Computed values

With r2SCAN+rVV10, we obtain for wurtzite AlN with 8.33% Lu on the cation sublattice (film orientation (0001), -1% biaxial strain, single quasi-random Al₄₄Lu₄N₄₈ supercell, mono-domain) (remark: not checked against measurements) a C11 of 383 GPa, a C12 of 155 GPa, a C13 of 120 GPa, a C33 of 355 GPa and a C44 of 108 GPa. With r2SCAN+rVV10, we obtain for Ce-doped polar orthorhombic (Pca2_1) ZrO₂ with Ce on 6.25% of cation sites, the dopants filling adjacent cation planes normal to the polar phase's c axis in turn (zero stress, Zr₃₀Ce₂O₆₄ supercell, single domain, axis 1 ∥ long axis, axis 3 ∥ P (fluorite reference)) (remark: not checked against measurements) a C11 of 362 GPa, a C22 of 381 GPa, a C33 of 366 GPa, a C23 of 127 GPa, a C13 of 110 GPa and a C12 of 146 GPa. With PBEsol, we obtain for Bi-doped polar orthorhombic HfO₂ (Pca2₁) with Bi on 6.25% of cation sites and charge-compensating vacancies on 1.56% of O sites (fully relaxed (zero stress), one Hf₃₀Bi₂O₆₃ SQS realization, single ferroelectric domain, Voigt axes 1 ∥ long lattice vector and 3 ∥ P counted from fluorite) (remark: not checked against measurements) a C11 of 353 GPa, a C22 of 362 GPa, a C33 of 363 GPa, a C23 of 123 GPa, a C13 of 110 GPa and a C12 of 138 GPa. Calculations on Ca-doped polar orthorhombic Hf₀.₅Zr₀.₅O₂ (Pca2₁) with Ca on 6.25% of cation sites and charge-compensating vacancies on 3.12% of O sites (film orientation (111), biaxial strain -2%, alloy model: one Hf₁₅Zr₁₅Ca₂O₆₂ SQS, domain state: single, tensor axes: 1 = long axis, 3 = P direction from the fluorite reference) with r2SCAN+rVV10 (remark: not checked against measurements) yield a C11 of 397 GPa, a C22 of 378 GPa, a C33 of 377 GPa, a C23 of 130 GPa, a C13 of 139 GPa and a C12 of 171 GPa. With r2SCAN, we obtain for wurtzite ZnO with 66.7% Mg on the cation sublattice (film orientation (0001), 0% biaxial strain, single quasi-random Mg₃₂Zn₁₆O₄₈ supercell, mono-domain) (remark: not checked against measurements) a C11 of 205 GPa, a C12 of 111 GPa, a C13 of 100 GPa, a C33 of 167 GPa and a C44 of 52 GPa. Calculations on Mg and Si co-doped wurtzite GaN (8.33% and 8.33% of cation sites, respectively) (film orientation (0001), -2% biaxial strain, single quasi-random Ga₄₀Mg₄Si₄N₄₈ supercell, mono-domain) with r2SCAN (remark: not checked against measurements) yield a C11 of 385 GPa, a C12 of 159 GPa, a C13 of 102 GPa, a C33 of 419 GPa and a C44 of 91 GPa. With r2SCAN, we obtain for Zn and Mo co-doped wurtzite GaN (12.5% and 4.17% of cation sites, respectively) (fully relaxed, single Ga₄₀Zn₆Mo₂N₄₈ SQS, single domain) (remark: not checked against measurements) a C11 of 326 GPa, a C12 of 128 GPa, a C13 of 95 GPa, a C33 of 342 GPa and a C44 of 85 GPa. With r2SCAN, we obtain for wurtzite Al0.67Sc0.33N with Ti on 18.8% of the cation sites and compensating vacancies on 6.25% of the cation sites (stress-free, one quasi-random Al20Sc16Ti9N48 cell, single domain) (remark: not checked against measurements) a C11 of 273 GPa, a C12 of 167 GPa, a C13 of 136 GPa, a C33 of 114 GPa and a C44 of 118 GPa. With r2SCAN+rVV10, we obtain for polar orthorhombic (Pca21) ZrO2 with Gd on 6.25% of the cation sites and compensating vacancies on 1.56% of the O sites (stress-free, one quasi-random Zr30Gd2O63 cell, single domain, axis 1 the long one and 3 along the polarization as counted from fluorite) (remark: not checked against measurements) a C11 of 354 GPa, a C22 of 378 GPa, a C33 of 381 GPa, a C23 of 132 GPa, a C13 of 117 GPa and a C12 of 147 GPa. With LDA, we obtain for polar orthorhombic (Pca21) HfO2 with La on 6.25% of the cation sites and F on 3.12% of the anion sites (stress-free, one quasi-random Hf30La2O62F2 cell, single domain, axis 1 the long one and 3 along the polarization as counted from fluorite) (remark: not checked against measurements) a C11 of 387 GPa, a C22 of 398 GPa, a C33 of 386 GPa, a C23 of 144 GPa, a C13 of 130 GPa and a C12 of 164 GPa. Calculations on polar orthorhombic (Pca21) Hf₀.₅Zr₀.₅O₂ with Ti on 3.12% of the cation sites (fully relaxed (zero stress), one Zr₁₆Hf₁₅TiO₆₄ SQS realization, single ferroelectric domain, Voigt axes 1 ∥ long lattice vector and 3 ∥ P counted from fluorite) with LDA (remark: not checked against measurements) yield a C11 of 408 GPa, a C22 of 403 GPa, a C33 of 385 GPa, a C23 of 135 GPa, a C13 of 127 GPa and a C12 of 165 GPa. With r2SCAN+rVV10, we obtain for wurtzite Ga₀.₇₅Sc₀.₂₅N with 33.3% Al on the cation sublattice (fully relaxed, single Ga₂₀Al₁₆Sc₁₂N₄₈ SQS, single domain) (remark: not checked against measurements) a C11 of 315 GPa, a C12 of 146 GPa, a C13 of 124 GPa, a C33 of 263 GPa and a C44 of 90 GPa. Calculations on polar orthorhombic (Pca21) ZrO2 with Co on 3.12% of the cation sites and compensating vacancies on 1.56% of the O sites (stress-free, one quasi-random Zr31CoO63 cell, single domain, axis 1 the long one and 3 along the polarization as counted from fluorite) with PBEsol (remark: not checked against measurements) yield a C11 of 338 GPa, a C22 of 356 GPa, a C33 of 356 GPa, a C23 of 120 GPa, a C13 of 106 GPa and a C12 of 133 GPa. Calculations on Mg and Hf co-doped wurtzite AlN (12.5% and 12.5% of cation sites, respectively) (fully relaxed, single Al₃₆Mg₆Hf₆N₄₈ SQS, single domain) with HSE06 (remark: not checked against measurements) yield a C11 of 335 GPa, a C12 of 143 GPa, a C13 of 122 GPa, a C33 of 242 GPa and a C44 of 108 GPa. With PBEsol, we obtain for wurtzite GaN with Sc on 33.3% of the cation sites ((0001) film at +1% biaxial strain, one quasi-random Ga32Sc16N48 cell, single domain) (remark: not checked against measurements) a C11 of 265 GPa, a C12 of 130 GPa, a C13 of 117 GPa, a C33 of 199 GPa and a C44 of 77 GPa. With LDA, we obtain for Pca2₁ ZrO₂ with Al on 12.5% and Nb on 12.5% of the cation sites (fully relaxed (zero stress), one Zr₂₄Al₄Nb₄O₆₄ SQS realization, single ferroelectric domain, Voigt axes 1 ∥ long lattice vector and 3 ∥ P counted from fluorite) (remark: not checked against measurements) a C11 of 297 GPa, a C22 of 358 GPa, a C33 of 352 GPa, a C23 of 121 GPa, a C13 of 77 GPa and a C12 of 113 GPa. Calculations on wurtzite AlN with Li on 12.5% of the cation sites and Hf on 25% of the cation sites (stress-free, one quasi-random Al30Hf12Li6N48 cell, single domain) with LDA (remark: not checked against measurements) yield a C11 of 277 GPa, a C12 of 140 GPa, a C13 of 128 GPa, a C33 of 140 GPa and a C44 of 105 GPa. With r2SCAN+rVV10, we obtain for wurtzite AlN with B on 16.7% of the cation sites ((0001) film at +1% biaxial strain, one quasi-random Al40B8N48 cell, single domain) (remark: not checked against measurements) a C11 of 413 GPa, a C12 of 133 GPa, a C13 of 118 GPa, a C33 of 382 GPa and a C44 of 134 GPa. With PBEsol, we obtain for polar orthorhombic (Pca21) HfO2 with Ti on 12.5% of the cation sites ((111) film at -2% biaxial strain, one quasi-random Hf28Ti4O64 cell, single domain, axis 1 the long one and 3 along the polarization as counted from fluorite) (remark: not checked against measurements) a C11 of 424 GPa, a C22 of 407 GPa, a C33 of 387 GPa, a C23 of 137 GPa, a C13 of 131 GPa and a C12 of 174 GPa. With r2SCAN+rVV10, we obtain for polar orthorhombic (Pca21) Hf0.5Zr0.5O2 with Mg on 3.12% of the cation sites and compensating vacancies on 1.56% of the O sites ((111) film at -3% biaxial strain, one quasi-random Zr16Hf15MgO63 cell, single domain, axis 1 the long one and 3 along the polarization as counted from fluorite) (remark: not checked against measurements) a C11 of 438 GPa, a C22 of 415 GPa, a C33 of 392 GPa, a C23 of 141 GPa, a C13 of 147 GPa and a C12 of 187 GPa. Calculations on Sc-doped polar orthorhombic HfO₂ (Pca2₁) with Sc on 6.25% of cation sites and charge-compensating vacancies on 1.56% of O sites (film orientation (001), biaxial strain +2%, alloy model: one Hf₃₀Sc₂O₆₃ SQS, domain state: single, tensor axes: 1 = long axis, 3 = P direction from the fluorite reference) with r2SCAN (remark: not checked against measurements) yield a C11 of 226 GPa, a C22 of 368 GPa, a C33 of 365 GPa, a C23 of 107 GPa, a C13 of 60 GPa and a C12 of 65 GPa. Calculations on Mg and Ti co-doped wurtzite AlN (8.33% and 8.33% of cation sites, respectively) (film orientation (0001), -2% biaxial strain, single quasi-random Al₄₀Mg₄Ti₄N₄₈ supercell, mono-domain) with r2SCAN (remark: not checked against measurements) yield a C11 of 399 GPa, a C12 of 166 GPa, a C13 of 117 GPa, a C33 of 369 GPa and a C44 of 103 GPa. Calculations on ferroelectric orthorhombic (Pca2_1) Hf₀.₅Zr₀.₅O₂ with 4.69% uncompensated oxygen vacancies (per O site) (fully relaxed (zero stress), one Hf₁₆Zr₁₆O₆₁ SQS realization, single ferroelectric domain, Voigt axes 1 ∥ long lattice vector and 3 ∥ P counted from fluorite) with r2SCAN+rVV10 (remark: not checked against measurements) yield a C11 of 382 GPa, a C22 of 378 GPa, a C33 of 333 GPa, a C23 of 119 GPa, a C13 of 113 GPa and a C12 of 155 GPa. With HSE06, we obtain for wurtzite AlN with Be on 4.17% of the cation sites and Zr on 4.17% of the cation sites (stress-free, one quasi-random Al44Be2Zr2N48 cell, single domain) (remark: not checked against measurements) a C11 of 384 GPa, a C12 of 141 GPa, a C13 of 116 GPa, a C33 of 349 GPa and a C44 of 117 GPa.